Computed values

Calculations on F diffusion along the coincidence interface of Rh(111) with N-terminated TiN(111) (matched at 16:13 surface cells, rotated by 13.9°, TiN strained by -0.4% and -0.4%) with r2SCAN (remark: this method missed its lab check; an idealized interface; metastable, as the host can rebuild around the defect; some host atoms leave their sites in the lowest form) yield an energy of the interstitial F above the most stable state of F there of 1.81 eV.